{"compound": "extra F atom at the dangling bond of a C atom bound to three Si atoms in the vicinity of the SiO₂/4H-SiC(112̄0) interface", "system": "4H-SiC side, 0.9 Å from interface no. 1", "method": "HSE06", "remark": "one site in one model; shallow levels aren't counted; a lower structure may be missing", "charge state of lowest formation energy for EF from Ev to Ec of 4H-SiC [e]": 0.00}